DFT results

At the DFT-r2SCAN level, the (001) BGeTa4 surface in P4/mcc, #124 shows a work function of 4.79 eV.
At the DFT-r2SCAN level, the (101) CoTa2 surface in I4/mcm, #140 (no spin) shows a work function of 4.32 eV.
According to DFT-r2SCAN, the (20-1) La2Si4Zr3 surface in P21/c, #14 has a work function of 3.39 eV.
At the DFT-r2SCAN level, the (112) CdSb4Sm2 surface in P-4m2, #115 shows a work function of 4.51 eV.
According to DFT-r2SCAN, the (113) Si3Ti2 surface in Fmmm, #69 has a work function of 4.37 eV.
According to r²SCAN+rVV10, the (310) Cu2In2La surface in C2/m, #12 has a work function of 3.88 eV.
At the DFT-r2SCAN level, the (110) Cu8Rh surface in I4/mmm, #139 shows a work function of 4.56 eV.
According to DFT-r2SCAN, the (010) Ga2Mg4Sr surface in Cmmm, #65 has a work function of 3.54 eV.